Calculated properties

At the r2SCAN-D4/SMD//B3LYP-D4 level, HF2⁻-induced Si–Si cleavage of SiH2(OH)-SiH3 in water (cluster model for Si) (3 extra explicit H2O, [etchant] = 1 M, associative alternative to the lowest pathway found) (remark: this method missed its lab check) shows a Gibbs free energy barrier at 25 °C (largest rise from the reactants or any preceding minimum) of 59.7 kJ mol⁻¹. At the ωB97M-V/SMD//B3LYP-D4 level, the aqueous cleavage of the Si-C bond of Si(CH3)2(OH)-CH3 (a cluster model of a low-k organosilicate) by HF2⁻ (3 further explicit waters, etchant at 1 mol/L, an alternative to the lowest path found, dissociative path) (remark: this method missed its lab check; rough, as a constrained structure stands in for a saddle) shows a Gibbs free energy barrier at 25 °C (largest rise from the reactants or any preceding minimum) of 177.1 kJ mol⁻¹.